HSE gives Ti3SrO7 (space group P2_1/m) a calculated smallest direct band-gap energy E_g,dir of 4.57 eV, a volumetric mass density of 4.27 g/cc and a decomposition energy (negative if stable) of 4 meV atom⁻¹.

r²SCAN gives the (31-1) surface plane of Mn2U2C3 (space group C2/m) a surface energy of 1.50 J m-2.

Boltzmann equation in r2SCAN gives PbAs2O6 (space group P-31m) (temperature: 300) a mean κ_lat at room temperature obtained by solving the phonon Boltzmann equation with r2SCAN force constants of 8.24 W/(m K), a r2SCAN phonon thermal conductivity κ_ph in the direction of poorest heat conduction at room temperature of 3.66 W/(m K), a lattice thermal conductivity anisotropy κ_max/κ_min at room temperature (r2SCAN) of 2.9, an average frequency-normalised phonon broadening at room temperature at the r2SCAN level of 1.2 % and a wave-like tunneling fraction of the lattice thermal conductivity at room temperature from the Boltzmann transport equation with r2SCAN of 2.82 %.

r²SCAN predicts that KCs4GeAs3 (space group Pnma) (temperature: 300) has a c-axis phonon thermal conductivity κ_ph at room temperature (Boltzmann transport equation, r²SCAN meta-GGA) of 0.20 W/(m K).